Calculated properties

- wurtzite GaN, Sb_N center, charge +2, spin 1, about C1 symmetry, nucleus: Sb with 4 Ga at 2.44 to 2.55 Å, part of the defect and with the most spin: r2SCAN on HSE06 geometries (remark: the ground state is unsure) quadrupole coupling eQVzz/h of ¹²¹Sb 670 MHz, net spin on the atom (in its Voronoi cell) 0.774 electrons